DFT results

lanthanum oxide, vacancy-mediated La self-diffusion, hexagonal, triply negative by HSE06 (remark: not checked against measurements) => migration barrier for the shortest hop (3.77 Å) 1.73 eV
CdTe [F-43m], Sb migration by the interstitial mechanism, zinc-blende, charge +3 by r2SCAN => three-dimensional migration energy 0.51 eV
strontium titanate, H(i) diffusion, tetragonal, singly positive by RPA+ on HSE06's orbitals (remark: this method missed its lab check) => three-dimensional diffusion barrier 0.42 eV
SiGe [F-43m, no. 216], Hf(i) diffusion, ordered zinc-blende, net charge 0, unpaired electrons: 2 by r2SCAN (remark: If the spin changes on the way, to 0 unpaired electrons, the barrier in HSE06 could be as low as 1.75 eV) => three-dimensional migration energy 1.89 eV